Calculated properties

## NaCuC2 in P4/mmm
PBEsol+D3 results
calculated band gap: 0.8 eV

## KAuO2 in Cmcm
HSE06 hybrid DFT results
calculated band gap: 3.2 eV

## SrCaIr2Fe2Si4 in C222
HSE06 hybrid DFT results
calculated band gap: 0.0 eV

## In2GaAlSe4 in C2
HSE06 hybrid DFT results
calculated band gap: 1.9 eV